First-principles data

Q: What does HSE06 give for K3Mg2ZnAs3O12 (C2)?
A: The KMgAsO4–KZnAsO4 mixing energy (I-4 endmembers as reference) is -0.009 meV atom⁻¹.

Q: What does PBEsol+D3(BJ) give for K3MgZn2As3O12 (C2) (remark: doubtful: it includes the strain energy of another functional's geometry)?
A: The KMgAsO4–KZnAsO4 mixing energy (I-4 endmembers as reference) is -1.309 meV atom⁻¹.